{"compound": "diffusion of niobium in bulk iridium", "method": "PBEsol", "remark": "the same calculation in r2SCAN missed its lab check", "energy of substitutional Nb relative to the lowest-energy Nb configuration there [eV]": 0.00, "relative stability of the Nb_Ir–V_Ir pair (energy above the most stable Nb state there) [eV]": 1.79}